Calculated properties

CuPd2 [#164] by r²SCAN -> bulk modulus B 177 GPa
Pr3RhTe4 [#160], (21-31) surface plane by r2SCAN+rVV10 -> E_surf 0.67 J/m2
HInO5Se [#62] by r²SCAN -> atomic volume 13.0 Å^3/atom
NTi2Zn [#63] by r²SCAN -> ρ 5.77 g/cm^3, signed distance to the hull of all other phases (positive above) -8 meV atom⁻¹, cohesive energy per atom 5.08 eV/atom, total density of states (TDOS) at EF 0.52 per eV per atom